formula; system; theory; remark; result
amorphous In-Ga oxide (In:Ga = 2:1); "O atom (neighbours In at 2.08 Å (which has 6 O), In at 2.11 Å (6 O), In at 2.13 Å (5 O); 2.84 Å from the defect) at an O vacancy holding one H (charge -1; as H on metal; the missing O was bonded to 2 In and 1 Ga; nearest metals In at 1.9 Å, In at 2.0 Å, Ga at 2.8 Å, In at 3.4 Å and In at 3.4 Å)"; LAK ΔSCF on r2SCAN geometries; "not checked against measurements; a learned potential made the glass; it may ionize in a larger cell; metals trap two of the electrons, and in HSE06 such forms are almost never as stable as charge +1; includes a lasting rearrangement of the glass; without the cell's charged background, about 0.2 eV higher per unit of positive charge"; O 1s core-level shift (CLS) from the mean O binding energy in the pristine film -0.67 eV
amorphous HfO2 on amorphous In2O3; "O atom (bonded to 2 Hf at 2.06 to 2.13 Å and 1 La at 2.24 Å; bonded to the added La; 2.8 Å into the amorphous HfO2 from the interface) at an O vacancy with 2 La in place of 2 Hf beside it (charge 0; 1.6 Å into the amorphous HfO2 from the interface) in a stack"; HSE06 ΔSCF; "atoms' shifts narrowly missed their lab check; one small model of the interface; includes a wider rearrangement of the stack"; O 1s core-level shift (CLS) referenced to the same atom in the defect-free cell -0.27 eV